Calculated properties

Formula & Space group & Case & Method & Largest Fr–ligand distance in the first coordination shell [Å] & Perpendicular strain ε$_⊥$ along the (010) normal [%] \\
\hline
Fr$_9$Bi$_2$Sb & Immm, No. 71 & -0.75% biaxial strain in the (010) plane & HSE06 hybrid DFT & 4.984 & 1.202 \\